{"formula": "Mg2OS", "sg": "Pmmn", "case": "at 2 GPa", "xc": "r2SCAN", "lattice parameter a [Å]": 3.489, "cell length b [Å]": 3.970, "c-axis lattice parameter [Å]": 7.804, "calculated density [g/cm³]": 2.970, "mean nearest-neighbour distance [Å]": 2.132, "shortest S nearest-neighbour distance [Å]": 2.520}
{"formula": "Mg2Y2LuIn", "sg": "P-3m1", "case": "biaxial ε_∥ = -1.5%, (0001) plane", "xc": "r2SCAN", "lattice parameter a [Å]": 5.220, "c-axis lattice parameter [Å]": 6.519, "calculated density [g/cm³]": 5.572, "mean nearest-neighbour distance [Å]": 3.161, "shortest Mg nearest-neighbour distance [Å]": 3.142, "longest Mg–neighbour distance in the first coordination sphere [Å]": 3.759}
{"formula": "CoAu2CuSn2", "sg": "Immm", "case": "+0.75% axial strain in the [100] direction", "xc": "PBEsol", "remark": "not the ground state", "lattice parameter a [Å]": 3.905, "cell length b [Å]": 4.166, "c-axis lattice parameter [Å]": 12.72, "calculated density [g/cm³]": 12.09, "mean nearest-neighbour distance [Å]": 2.658, "shortest Sn nearest-neighbour distance [Å]": 2.718}
{"formula": "CdHg4SeTe4", "sg": "R3m", "case": "+3% biaxial strain in the (11-20) plane", "xc": "r2SCAN", "lattice parameter a [Å]": 4.672, "c-axis lattice parameter [Å]": 57.77, "calculated density [g/cm³]": 7.065, "mean nearest-neighbour distance [Å]": 2.815, "shortest Hg nearest-neighbour distance [Å]": 2.766, "longest Hg–neighbour distance in the first coordination sphere [Å]": 2.892}